[DFT-HSE06] baddeleyite-type hafnium(IV) oxide, Se substitutional on O, charge -1, spin 1/2, on the O site with 3 Hf at a mean 2.08 Å, about C1 symmetry, nucleus: Hf with 6 O at 2.13 to 2.25 Å and 1 Se at 2.47 Å, with the most spin (remark: hardly checked against measurements for such a metal; the orbital term is left out, and may be large; the isotropic part lacks core polarization): ¹⁷⁷Hf isotropic hyperfine parameter a_iso = -26.7 MHz, ¹⁷⁷Hf dipolar HFC A_dip (A∥ = A_iso + 2A_dip) = -6.59 MHz